Simulation summary

With LAK on r²SCAN geometries, we obtain for a Ga atom (bonded to 4 O and 1 H; to 4 O without the defect; 1.62 Å from the defect) at an O vacancy holding one H (charge +1; as H on metal; the missing O was bonded to 2 Ga and 1 Zn; nearest metals Ga at 1.6 Å, Zn at 1.9 Å, Ga at 2.1 Å, Zn at 3.4 Å and Zn at 3.7 Å) in a-GaZnO (Ga:Zn = 2:1) (remark: such values missed their lab check; a learned potential made the glass) a ⁷¹Ga quadrupole coupling constant (C_Q) of -16.7 MHz.
Calculations on a Ga atom (bonded to 4 O; 3.74 Å from the defect) at an O vacancy holding one H (charge +1; as H on metal; the missing O was bonded to 3 Ga; nearest metals Ga at 1.8 Å, Ga at 2.1 Å, Ga at 2.9 Å, Ga at 3.1 Å and Ga at 3.7 Å) in a-GaZnO (Ga:Zn = 5:1) with HSE06 on r²SCAN geometries (remark: such values missed their lab check; a learned potential made the glass; includes a lasting rearrangement of the glass) yield a ⁷¹Ga quadrupole coupling constant (C_Q) of 8.4 MHz.
With r2SCAN, we obtain for a Ga atom (neighbours O at 1.90, 1.94, 1.96, 1.96 and 1.98 Å; nearest metal Ga at 2.88 Å; 2.7 Å from the defect) at an O vacancy (charge +2; the missing O was bonded to 4 Ga; nearest metals Ga at 2.0 Å, Ga at 2.1 Å, Ga at 2.5 Å, Ga at 2.7 Å and Ga at 3.1 Å) in a-Ga2O3 (remark: such values missed their lab check; a learned potential made the glass) a ⁷¹Ga quadrupole coupling constant (C_Q) of 18.1 MHz and an asymmetry parameter η of the electric field gradient tensor of 0.03.
With HSE06 on r²SCAN geometries, we obtain for a Ga atom (bonded to 5 O; 3.94 Å from the defect) at an O vacancy holding one H (charge +1; as H on metal; the missing O was bonded to 1 In and 2 Ga; nearest metals Ga at 1.9 Å, In at 2.2 Å, Ga at 2.3 Å, Ga at 3.1 Å and Ga at 3.7 Å) in amorphous In-Ga oxide (In:Ga = 1:2) (remark: such values missed their lab check; a learned potential made the glass) a ⁷¹Ga quadrupole coupling constant (C_Q) of 17.3 MHz.
Calculations on a Ga atom (bonded to 4 O; 3.25 Å from the defect) at interstitial H (charge -1; as a hydroxyl; nearest metals In at 2.4 Å, Ga at 2.4 Å, Ga at 2.5 Å, Ga at 2.8 Å and Ga at 3.1 Å) in a-InGaO (In:Ga = 1:1) with LAK on r²SCAN geometries (remark: such values missed their lab check; a learned potential made the glass; it may ionize in a larger cell; metals trap two of the electrons, and in HSE06 such forms are almost never as stable as charge +1) yield a ⁷¹Ga quadrupole coupling constant (C_Q) of 18.4 MHz.
Calculations on a Ga atom (bonded to 4 O; 3.92 Å from the defect) at an O vacancy holding one H (charge -1; as H on metal; the missing O was bonded to 3 Ga; nearest metals Ga at 1.7 Å, Ga at 1.8 Å, Ga at 2.2 Å, In at 3.2 Å and Ga at 3.4 Å) in a-InGaO (In:Ga = 1:5) with r2SCAN (remark: such values missed their lab check; a learned potential made the glass; metals trap two of the electrons, and in HSE06 such forms are almost never as stable as charge +1; the sign means little, as η is near 1) yield a ⁷¹Ga quadrupole coupling constant (C_Q) of -21.1 MHz and an asymmetry parameter η of the electric field gradient tensor of 0.94.
Calculations on a Ga atom (bonded to 4 O; 3.04 Å from the defect) at an O vacancy holding one H (charge +1; as H on metal; the missing O was bonded to 1 In and 2 Ga; nearest metals Ga at 1.7 Å, Ga at 2.1 Å, In at 2.5 Å, Ga at 3.0 Å and Zn at 3.6 Å) in amorphous In-Ga-Zn oxide (In:Ga:Zn = 3:2:1) with LAK on r²SCAN geometries (remark: such values missed their lab check; a learned potential made the glass) yield a ⁷¹Ga quadrupole coupling constant (C_Q) of 9.7 MHz.
With LAK on r²SCAN geometries, we obtain for a Ga atom (bonded to 4 O; 3.62 Å from the defect) at an O vacancy holding two H (charge 0; as two H on metals; the missing O was bonded to 4 Zn; nearest metals Zn at 1.6 Å, Zn at 1.8 Å, Zn at 2.3 Å, Zn at 2.6 Å and Zn at 3.4 Å) in a-GaZnO (Ga:Zn = 1:2) (remark: such values missed their lab check; a learned potential made the glass) a ⁷¹Ga quadrupole coupling constant (C_Q) of -13.1 MHz.
Calculations on a Ga atom (bonded to 5 O at 1.86 to 1.99 Å) in a-InGaO (In:Ga = 2:1) (sample 4, generated by quenching, no defect introduced) with r2SCAN (remark: such values missed their lab check; a learned potential made the glass) yield a ⁷¹Ga quadrupole coupling constant (C_Q) of 10.0 MHz and an asymmetry parameter η of the electric field gradient tensor of 0.35.
With r2SCAN, we obtain for a Ga atom (bonded to 4 O at 1.81 to 1.89 Å) (the lower in coupling of 2 such) in amorphous In-Ga-Zn-O (In:Ga:Zn = 1:1:4) (sample 5, generated by quenching, no defect introduced) (remark: such values missed their lab check; a learned potential made the glass) a ⁷¹Ga quadrupole coupling constant (C_Q) of -12.7 MHz and an asymmetry parameter η of the electric field gradient tensor of 0.59.
With LAK on r²SCAN geometries, we obtain for a Ga atom (bonded to 4 O; 3.92 Å from the defect) at an O vacancy holding one H (charge +1; as H on metal; the missing O was bonded to 3 In and 1 Zn; nearest metals In at 2.2 Å, In at 2.3 Å, Zn at 2.5 Å, In at 2.6 Å and Ga at 3.3 Å) in amorphous In-Ga-Zn-O (In:Ga:Zn = 4:1:1) (remark: such values missed their lab check; a learned potential made the glass) a ⁷¹Ga quadrupole coupling constant (C_Q) of 21.5 MHz.
Calculations on a Ga atom (bonded to 5 O; to 4 O without the defect; 3.92 Å from the defect) at interstitial H (charge -1; as a hydroxyl; nearest metals Ga at 2.5 Å, Zn at 2.6 Å, Zn at 2.7 Å, Ga at 2.7 Å and Ga at 3.6 Å) in a-GaZnO (Ga:Zn = 1:1) with HSE06 on r²SCAN geometries (remark: such values missed their lab check; a learned potential made the glass; metals trap two of the electrons; includes a lasting rearrangement of the glass) yield a ⁷¹Ga quadrupole coupling constant (C_Q) of 13.3 MHz.
With r2SCAN, we obtain for a Ga atom (bonded to 4 O at 1.83 to 1.91 Å) (the 2nd highest in coupling of 3 such) in amorphous In-Ga-Zn-O (In:Ga:Zn = 1:4:1) (sample 8, generated by quenching, no defect introduced) (remark: such values missed their lab check; a learned potential made the glass) a ⁷¹Ga quadrupole coupling constant (C_Q) of 10.8 MHz and an asymmetry parameter η of the electric field gradient tensor of 0.85.
Calculations on a Ga atom (bonded to 4 O; 3.49 Å from the defect) at an O vacancy with two H 2.2 and 4.7 Å away (charge +2; as one H on metal and a hydroxyl; the missing O was bonded to 2 In, 1 Ga and 1 Zn; the metals nearest to the vacant site are Zn at 2.0 Å, Ga at 2.1 Å, In at 2.5 Å, In at 2.9 Å and Ga at 3.2 Å) in amorphous In-Ga-Zn-O (In:Ga:Zn = 1:2:1) with LAK on r²SCAN geometries (remark: such values missed their lab check; a learned potential made the glass) yield a ⁷¹Ga quadrupole coupling constant (C_Q) of 12.9 MHz.
Calculations on a Ga atom (bonded to 4 O; 3.49 Å from the defect) at an O vacancy (charge +2; the missing O was bonded to 1 In and 2 Ga; nearest metals Ga at 2.0 Å, In at 2.0 Å, Ga at 3.0 Å, Ga at 3.1 Å and Ga at 3.5 Å) in amorphous In-Ga-Zn-O (In:Ga:Zn = 2:3:1) with LAK on r²SCAN geometries (remark: such values missed their lab check; a learned potential made the glass) yield a ⁷¹Ga quadrupole coupling constant (C_Q) of 21.2 MHz.
With HSE06 on r²SCAN geometries, we obtain for a Ga atom (bonded to 5 O; to 4 O without the defect; 2.35 Å from the defect) at an O vacancy (charge +2; the missing O was bonded to 1 Ga and 3 Zn; nearest metals Zn at 1.7 Å, Ga at 2.3 Å, Ga at 2.6 Å, Zn at 2.8 Å and Zn at 2.8 Å) in amorphous In-Ga-Zn-O (In:Ga:Zn = 1:3:6) (remark: such values missed their lab check; a learned potential made the glass; includes a lasting rearrangement of the glass) a ⁷¹Ga quadrupole coupling constant (C_Q) of 33.7 MHz.
Calculations on a Ga atom (bonded to 4 O; 3.66 Å from the defect) (the higher in coupling of 2 such) at an O vacancy with one H 4.3 Å away (charge +1; as H on metal; the missing O was bonded to 3 Ga and 1 Zn; the metals nearest to the vacant site are Ga at 2.1 Å, Zn at 2.2 Å, Ga at 2.4 Å, Ga at 2.5 Å and Ga at 3.1 Å) in amorphous InGaZnO4 with a low mass density of 5.53 g cm⁻³ with LAK on r²SCAN geometries (remark: such values missed their lab check; a learned potential made the glass; the structure isn't a minimum in HSE06) yield a ⁷¹Ga quadrupole coupling constant (C_Q) of -17.0 MHz.
With r2SCAN, we obtain for a Ga atom (bonded to 4 O; 2.80 Å from the defect) at an O vacancy (charge +2; the missing O was bonded to 1 In, 1 Ga and 1 Zn; nearest metals Zn at 2.7 Å, Zn at 2.7 Å, Ga at 2.8 Å, In at 3.1 Å and Ga at 3.6 Å) in amorphous In-Ga-Zn-O (In:Ga:Zn = 2:1:2) (remark: such values missed their lab check; a learned potential made the glass; includes a lasting rearrangement of the glass; the sign means little, as η is near 1) a ⁷¹Ga quadrupole coupling constant (C_Q) of -25.5 MHz and an asymmetry parameter η of the electric field gradient tensor of 0.94.
Calculations on a Ga atom (bonded to 5 O; 3.51 Å from the defect) at an O vacancy (charge +2; the missing O was bonded to 2 Ga and 1 Zn; nearest metals Ga at 1.8 Å, Zn at 1.9 Å, Ga at 2.7 Å, Ga at 2.7 Å and Ga at 3.4 Å) in amorphous In-Ga-Zn-O (In:Ga:Zn = 2:1:1) with LAK on r²SCAN geometries (remark: such values missed their lab check; a learned potential made the glass) yield a ⁷¹Ga quadrupole coupling constant (C_Q) of 8.9 MHz.
With r2SCAN, we obtain for a Ga atom (bonded to 4 O; 3.44 Å from the defect) at an O vacancy holding one H (charge -1; as H on metal; the missing O was bonded to 2 In, 1 Ga and 1 Zn; nearest metals Ga at 2.1 Å, In at 2.2 Å, Zn at 2.2 Å, In at 2.4 Å and Zn at 3.2 Å) in amorphous In-Ga-Zn-O (In:Ga:Zn = 1:3:2) (remark: such values missed their lab check; a learned potential made the glass; it may ionize in a larger cell; metals trap two of the electrons, and in HSE06 such forms are almost never as stable as charge +1) a ⁷¹Ga quadrupole coupling constant (C_Q) of 14.3 MHz and an asymmetry parameter η of the electric field gradient tensor of 0.60.